| Crystal | System | Functional | Remark | Result |
|---|---|---|---|---|
| SiH$_{2}$Cl$_{2}$ + Al(CH$_{3}$)$_{3}$ → SiHCl$_{2}$CH$_{3}$ + AlH(CH$_{3}$)$_{2}$ (gas-phase ligand exchange) | - | PBE0-D3(BJ)//ωB97X-D3(BJ) | not checked against measurements | activation enthalpy at 298 K (from separated reactants, singlet path) 46.7 kJ/mol |
| gas-phase reaction InH2Ph → InH + C6H6 | - | r2SCAN-D4//PBE0-D3(BJ) | not checked against measurements | activation enthalpy at 298 K (one step) 205.6 kJ/mol |
| the gas-phase reaction TaI5 + SiH4 → TaHI4 + SiH3I | - | r2SCAN-D4//PBE0-D3(BJ) | not checked against measurements | activation enthalpy at 298 K (one step, from separated reactants) 65.8 kJ/mol |
| the gas-phase reaction CH2CHOH → CH2CO + H2 | - | r2SCAN+rVV10//PBE0-D3(BJ) | the same calculation in ωB97M-V missed its lab check on main-group barriers | activation enthalpy at 298 K (one step) 324.7 kJ/mol |
| gas-phase oxidative addition Ir(acac)(cod) + HI → IrH(acac)(cod)I | acac: acetylacetonate, cod: 1,5-cyclooctadiene | ωB97M-V//ωB97X-D3(BJ) | this method missed its lab check on activation energies | activation enthalpy at 298 K (from separated reactants, singlet path) -11.2 kJ/mol |
| oxygen-transfer redox reaction MoOCl$_{3}$(g) + CO(g) → MoCl$_{3}$(g) + CO$_{2}$(g) | - | PBE0-D3(BJ)//ωB97X-D3(BJ) | the same calculation in ωB97M-V missed its lab check on activation energies | activation enthalpy at 298 K (from separated reactants, quartet path) 223.0 kJ/mol |
| the gas-phase reaction Pt(iPr-amd)2 + H2O → Pt(OH)(iPr-amd) + HiPr-amd | iPr-amd: N,N'-diisopropylacetamidinato | ωB97M-V//PBE0-D3(BJ) | not checked against measurements; the saddle lies below the separated products; the barrier from the reactants' complex may be much higher | activation enthalpy at 298 K (one step, from separated reactants) 64.8 kJ/mol; Gibbs energy of activation at 298 K and 1 bar (one step, from separated reactants) 112 kJ/mol; Gibbs energy of activation at 500 K and 1 bar (one step, from separated reactants) 145 kJ/mol; Gibbs energy of activation at 700 K and 1 bar (one step, from separated reactants) 179 kJ/mol |
| gas-phase abstraction reaction of Cl atoms with SiH$_{2}$I$_{2}$ to give SiHI$_{2}$ and HCl | - | CCSD(T)//ωB97X-D3(BJ) | the same calculation in ωB97M-V missed its lab check on activation energies; a lower saddle may exist; its basis overbinds saddles with such heavy atoms, so the barrier is probably too low | activation enthalpy at 298 K (from separated reactants, doublet path) -2.2 kJ/mol |
| the gas-phase reaction SiCl3(OtBu) → SiCl3(OH) + Me2C=CH2 | - | CCSD(T)//PBE0-D3(BJ) | not checked against measurements | activation enthalpy at 298 K (one step) 202.9 kJ/mol |
| gas-phase reaction Ti(nPr)(OMe)3 → TiH(OMe)3 + propene | - | ωB97M-V//PBE0-D3(BJ) | not checked against measurements | activation enthalpy at 298 K (one step) 142.8 kJ/mol; Gibbs energy of activation at 298 K and 1 bar (one step) 150 kJ/mol; Gibbs energy of activation at 500 K and 1 bar (one step) 152 kJ/mol; Gibbs energy of activation at 700 K and 1 bar (one step) 154 kJ/mol |
| gas-phase reaction TaF4(NHtBu) → TaF4(NH2) + Me2C=CH2 | - | ωB97M(2)//PBE0-D3(BJ) | not checked against measurements | activation enthalpy at 298 K (one step) 232.8 kJ/mol |
| gas-phase proton-transfer reaction SiH(CH$_{3}$)$_{3}$ + HCl → SiHCl(CH$_{3}$)$_{2}$ + CH$_{4}$ | - | PW6B95-D3(BJ)//ωB97X-D3(BJ) | the same calculation in ωB97M-V missed its lab check on activation energies | activation enthalpy at 298 K (from separated reactants, singlet path) 140.9 kJ/mol |
| gas-phase reaction SiH3F → SiHF + H2 | - | CCSD(T)//PBE0-D3(BJ) | the same calculation in ωB97M-V missed its lab check on main-group barriers | activation enthalpy at 298 K (one step) 279.8 kJ/mol |
| gas-phase reaction SiH3(iPr) → SiH4 + propene | - | ωB97M-V//PBE0-D3(BJ) | not checked against measurements | activation enthalpy at 298 K (one step) 329.6 kJ/mol; Gibbs energy of activation at 298 K and 1 bar (one step) 331 kJ/mol; Gibbs energy of activation at 500 K and 1 bar (one step) 333 kJ/mol; Gibbs energy of activation at 700 K and 1 bar (one step) 334 kJ/mol |
| gas-phase reaction Sb(OMe)3 + NH3 → Sb(NH2)(OMe)2 + MeOH | - | PBE0-D3(BJ) | not checked against measurements; the barrier from the reactants' complex may be much higher | activation enthalpy at 298 K (one step, from separated reactants) 39.0 kJ/mol; activation entropy at 298 K and 1 bar (one step, from separated reactants) -161 J/(mol K) |
| gas-phase reaction SbH2(iBu) → SbH + isobutane | - | r2SCAN-D4//PBE0-D3(BJ) | not checked against measurements; the products need a change of spin | activation enthalpy at 298 K (one step) 168.2 kJ/mol |
| gas-phase insertion Si(CH3)3(N(CH3)2) + SiH2 → CH3N(CH3)Si(CH3)2SiH2CH3 | - | PW6B95-D3(BJ)//ωB97X-D3(BJ) | the same calculation in ωB97M-V missed its lab check on activation energies | activation enthalpy at 298 K (from separated reactants, singlet path) 6.9 kJ/mol |
| gas-phase abstraction Ir(MeCp)(chd) + NH2 → Ir(cyclo[CH2CHCHCHCHCH])(MeCp) + NH3 | chd: 1,3-cyclohexadiene | PW6B95-D3(BJ)//ωB97X-D3(BJ) | the same calculation in ωB97M-V missed its lab check on activation energies | activation enthalpy at 298 K (from separated reactants, doublet path) 4.8 kJ/mol |
| the gas-phase protolysis SiHCl3 + HCOOH → SiCl3OCHO + H2 | - | PW6B95-D3(BJ)//ωB97X-D3(BJ) | the same calculation in ωB97M-V missed its lab check on activation energies | activation enthalpy at 298 K (from separated reactants, singlet path) 95.2 kJ/mol |
| the gas-phase reaction InEt2(hmds) + HF → InEtF(hmds) + C2H6 | hmds: bis(trimethylsilyl)amido | ωB97M(2)//PBE0-D3(BJ) | not checked against measurements; the barrier from the reactants' complex may be much higher | activation enthalpy at 298 K (one step, from separated reactants) 17.6 kJ/mol |
| gas-phase proton-transfer reaction Rh(CH$_{2}$CHCH$_{2}$)(CO)$_{2}$ + CH$_{3}$OH → Rh(CH$_{3}$O)(CO)$_{2}$ + CH$_{3}$CHCH$_{2}$ | - | CCSD(T)//ωB97X-D3(BJ) | the same calculation in ωB97M-V missed its lab check on activation energies; the saddle lies below the separated products; its basis overbinds saddles with such heavy atoms, so the barrier is probably too low | activation enthalpy at 298 K (from separated reactants, singlet path) 63.5 kJ/mol |
| gas-phase reaction Hf(OiPr)4 → HfH(OiPr)3 + Me2CO | - | r2SCAN-D4//PBE0-D3(BJ) | not checked against measurements; the saddle lies below the separated products | activation enthalpy at 298 K (one step) 174.8 kJ/mol |
| gas-phase oxidative addition MoCp2 + SiH2Cl2 → MoH(SiHCl2)Cp2 | - | r2SCAN-D4//ωB97X-D3(BJ) | the same calculation in ωB97M-V missed its lab check on activation energies; spin-contaminated | activation enthalpy at 298 K (from separated reactants, singlet path) 17.8 kJ/mol |
| gas-phase abstraction Cu(iPr-amd) + Cl → Cu(CH3CH(CH3)NC(CH3)NC(CH3)CH3) + HCl | iPr-amd: N,N'-diisopropylacetamidinate | r2SCAN-D4//ωB97X-D3(BJ) | the same calculation in ωB97M-V missed its lab check on activation energies; the saddle lies below the separated products | activation enthalpy at 298 K (from separated reactants, doublet path) -178.8 kJ/mol |